First-principles data

## near-interface O vacancy in a-Al2O3/β-Ga2O3(-201), 1.4 Å into the amorphous Al2O3 from interface 1, at a site bonded to 3 Al
TASK results
remark: one site in one model; a metastable level in HSE06; the same calculation in HSE06 missed its lab check
(+1/0) defect level above E_V of β-Ga2O3: 2.89 eV